* Mo(110) with adsorbed MoOI3: detailed balance with unit sticking on rev-vdW-DF2 (remark: this method missed its lab check on binding energies; some starts fell apart, so it may be short-lived) log10 of the desorption rate constant in s⁻¹ at 200 °C -54.2, log10 of the desorption rate constant in s⁻¹ at 300 °C -41.4, log10 of the desorption rate constant in s⁻¹ at 400 °C -32.4
* Ru(0001) with adsorbed CH3CH2CH3: detailed balance with unit sticking on rev-vdW-DF2 (remark: this method missed its lab check on binding energies) log10 of the desorption rate constant in s⁻¹ at 200 °C 11.1, log10 of the desorption rate constant in s⁻¹ at 300 °C 11.7, log10 of the desorption rate constant in s⁻¹ at 400 °C 12.1
* Mo(CO)6 adsorbed on Si-terminated tetragonal MoSi2(112): detailed balance with unit sticking on r2SCAN+rVV10//rev-vdW-DF2 (remark: the same calculation in rev-vdW-DF2 missed its lab check on binding energies; some starts fell apart, so it may be short-lived) log10 of the desorption rate constant in s⁻¹ at 200 °C 12.0, log10 of the desorption rate constant in s⁻¹ at 300 °C 13.1, log10 of the desorption rate constant in s⁻¹ at 400 °C 13.8